DFT results

Within DFT-PBEsol, Li (space group Im-3m) (-2.25% biaxial strain in the (111) plane, other dimensions held) is found to have an in-plane ρλ product of 9.090 10⁻¹⁶ Ω m², a product of resistivity and electron mean free path along the c direction of 9.215 10⁻¹⁶ Ω m², an energy relative to the unstrained structure of 2.103 meV per atom and an average in-plane stress (σ_xx + σ_yy)/2 (tensile > 0) of -0.808 GPa. tetragonal TiTaRu2 (space group P4/mmm) was studied in DFT-r2SCAN, where its in-plane ρλ product equals 11.16 10⁻¹⁶ Ω m² and its product of resistivity and electron mean free path along the c direction equals 10.18 10⁻¹⁶ Ω m². TaNbSi2 (space group P-6m2) was studied in DFT-r2SCAN, where its in-plane ρλ product equals 12.73 10⁻¹⁶ Ω m² and its product of resistivity and electron mean free path along the c direction equals 8.070 10⁻¹⁶ Ω m². TiVMoC2 (space group R3m) was studied in DFT-r2SCAN, where its in-plane ρλ product equals 14.29 10⁻¹⁶ Ω m², its product of resistivity and electron mean free path along the c direction equals 13.28 10⁻¹⁶ Ω m², its Poisson's ratio from the Hill-averaged bulk and shear moduli equals 0.253, its v_L (polycrystal) equals 8.174 km s⁻¹, its transverse elastic wave velocity in the polycrystal equals 4.702 km s⁻¹ and its Debye temperature Θ_D from the average sound velocity equals 696.5 K. Within WC, body-centered tetragonal In is found to have an in-plane ρλ product of 6.912 10⁻¹⁶ Ω m² and a product of resistivity and electron mean free path along the c direction of 7.654 10⁻¹⁶ Ω m². tetragonal HfH2 (biaxially strained by +0.8% in the (001) plane) was studied in DFT (LDA), where its in-plane ρλ product equals 19.27 10⁻¹⁶ Ω m², its product of resistivity and electron mean free path along the c direction equals 17.79 10⁻¹⁶ Ω m², its energy relative to the unstrained structure equals 0.673 meV per atom and its average in-plane stress (σ_xx + σ_yy)/2 (tensile > 0) equals 1.675 GPa. AlB2-type ScB2 was studied in DFT-r2SCAN, where its in-plane ρλ product equals 9.982 10⁻¹⁶ Ω m² and its product of resistivity and electron mean free path along the c direction equals 12.19 10⁻¹⁶ Ω m². Within DFT-r2SCAN, alpha-Pt2Si (pressure: 4 GPa) is found to have an in-plane ρλ product of 17.32 10⁻¹⁶ Ω m² and a product of resistivity and electron mean free path along the c direction of 6.202 10⁻¹⁶ Ω m².